First-principles data

| Formula | Space group | Case | Method | Remark | Result |
|---|---|---|---|---|---|
| (010) monoclinic AlNbO$_4$ surface | #15 | 10.1 Å thick film | HSEsol | - | electron affinity χ 3.64 eV |
| tetragonal Ba$_2$IrO$_4$ | #139 | Sn dopant on an Ir site (Sn$_{\mathrm{Ir}}$), 1 in every 5 substituted | DFT (LDA) | - | density of states within about 0.4 eV of the Fermi energy 0.397 states/eV per atom |
| (110) tetragonal TiNb surface | #123 | 14.5 Å thick film | vdW-DF-cx | - | density of states within about 0.2 eV of the Fermi energy 1.575 states/eV per atom |
| Zr3CoAl3Sn2 | P-62m | (10-10) surface, 12.1 Å film | DFT (r2SCAN) | - | computed energy band gap 0.00 eV |
| tetragonal Cu$_2$InO$_4$ | #88 | neutral He interstitial (He$_{\mathrm{i}}$), calculated in a cell of 28 atoms | DFT-PBEsol | - | density of states within about 0.4 eV of the Fermi energy 0.416 states/eV per atom; spin polarisation near the Fermi level 11.59 %; net μ$_{spin}$ per cell 1.754 μ_B; largest on-site spin moment 0.321 μ_B |
| Ba2In3Bi2 | - | (100) film, about 12 Å thick (on the ordered crystal's own axes), with As for the outermost Bi | DFT (LDA) | - | computed energy band gap 0.00 eV |
| tetragonal BaAuAl$_2$Ge | #107 | - | DFT-PBEsol | - | volume 21.8 Å^3/atom |
| (100) orthorhombic Fe$_5$Ir surface | #65 | 8.1 Å thick film | DFT-PBEsol | - | mean nearest-neighbour distance 2.439 Å; film thickness t from the outermost nuclear positions 6.025 Å; shortest nearest-neighbor distance 2.417 Å |
| (10$\bar{1}$1) trigonal Au$_3$Sb$_2$ surface | #164 | 9.5 Å thick film | DFT-PBEsol | - | density of states within about 0.2 eV of the Fermi energy 0.438 states/eV per atom |
| tetragonal TiCo$_2$Pt | #123 | - | WC | doubtful: it includes the strain energy of another functional's geometry | formation energy -0.53 eV per atom |
| (100) tetragonal ordered Cd$_{0.6}$Zn$_{0.4}$S$_{0.6}$Te$_{0.4}$ surface | #119 | 6.3 Å thick film | DFT (LDA) | - | ionisation energy 5.34 eV |
| tetragonal HfZrAg | #107 | - | DFT-PBEsol | - | elastic Debye temperature θ$_D$ 267.5 K |
| rhombohedral Sb$_4$Te$_3$ | #166 | Ta dopant on a Sb site (Ta$_{\mathrm{Sb}}$) (6-fold site), 1 in every 16 substituted | DFT (LDA) | doubtful: the moment doesn't fit the electron count, so bands are partly filled on this k-mesh | net μ$_{spin}$ per cell 1.341 μ_B; largest on-site spin moment 0.627 μ_B |
| Sc$_3$Pt$_2$Ga$_3$ | - | (10$\bar{1}$0) slab, roughly 12 angstroms thick, using the ordered phase's crystallographic axes, outermost platinum atoms replaced by nickel | DFT-PBEsol | - | density of states within about 0.2 eV of the Fermi energy 0.669 states/eV per atom |
| (001) orthorhombic NbAu$_2$ surface | #63 | 7.2 Å thick film | r²SCAN+SOC | doubtful: it includes the strain energy of another functional's geometry | surface energy γ 1.21 J/m^2 |
| La2Rh3Co2B4 | Fmmm | neutral B-on-Co antisite, 33-atom cell | DFT-PBEsol | - | density of states within about 0.4 eV of the Fermi energy 0.385 states/eV per atom |
| Na2H4NiSe2O10 | P-1 | Cl substituting for O (site 4 of 5), 1 in 20 | DFT (r2SCAN) | - | ΔE$_{sub}$ 1.67 eV |
| Sr2P2O7 | C2/m | - | vdW-DF-C09 | - | m$_h$* (harmonic average over directions) 2.683 m_0 |
| V2CrGaO6 | R3 | neutral V interstitial, 40-atom cell, from the pure elements | hybrid DFT (HSE06) | doubtful: it includes the strain energy of another functional's geometry | ΔE$_f$ 1.39 eV |
| BaTa4O6 | P4/mmm | Zr substituting for Ba, 1 in 4 | r²SCAN+rVV10+SOC | doubtful: a missing or small moment may come from starting with too little spin, or none | density of states within about 0.4 eV of the Fermi energy 0.253 states/eV per atom |
| orthorhombic Hf$_3$Co$_4$Si$_4$ | #71 | neutral Si antisite on the Co site (Si$_{\mathrm{Co}}$), calculated in a cell of 33 atoms | PBEsol+DMFT | - | largest lasting magnetic moment of any d shell in the paramagnetic regime 0.170 μ_B; maximum equal-time d-shell moment 1.389 μ_B |
| (010) orthorhombic Pd$_3$Sb$_2$ surface | #72 | 5.4 Å thick film | HSEsol | doubtful | density of states within about 0.2 eV of the Fermi energy 0.553 states/eV per atom |
| (010) monoclinic BaSnCuSe$_3$ surface | #11 | 8.3 Å thick film | v2-sregTM | - | computed min. direct gap 0.714 eV |
| (100) tetragonal SrMg$_2$PtIn surface | #107 | 13.1 Å thick film | DFT (LDA) | - | WF 2.91 eV |
| Mg3Si2 | P43212 | - | DFT (LDA) | doubtful: it includes the strain energy of another functional's geometry | formation energy -0.05 eV per atom |
| monoclinic Zn$_2$GeTe$_4$ | #5 | - | GW (G0W0@PBEsol) | - | computed energy band gap 0.66 eV |
| rhombohedral Ni$_2$ZrSnO$_6$ | #146 | - | DFT (r2SCAN) | not the ground state | largest on-site spin moment 1.676 μ_B |
| CaMgAuIn | - | (110) slab, roughly 12 angstroms thick, using the ordered phase's crystallographic axes, outermost indium atoms replaced by cadmium | DFT (r2SCAN) | - | WF 3.84 eV |
| tetragonal La$_2$MoO$_6$ | #142 | Pt dopant on a Mo site (Pt$_{\mathrm{Mo}}$), 1 in every 4 substituted | r²SCAN+rVV10 | doubtful: it includes the strain energy of another functional's geometry | ΔE$_{sub}$ 9.77 eV |
| PtSSe | Cm | - | DFT (LDA) | doubtful: it includes the strain energy of another functional's geometry | formation energy -0.45 eV per atom |
| (110) monoclinic Ba$_2$GeO$_2$Te$_2$ surface | #11 | 9.3 Å thick film | DFT (r2SCAN) | doubtful: it includes the strain energy of another functional's geometry | surface energy γ 0.52 J/m^2 |
| hexagonal Nb$_3$AsSe$_3$ | #176 | Pb dopant on an As site (Pb$_{\mathrm{As}}$), 1 in every 4 substituted | PET-OMAD-S (machine-learned potential) | - | ΔE$_{sub}$ 2.63 eV |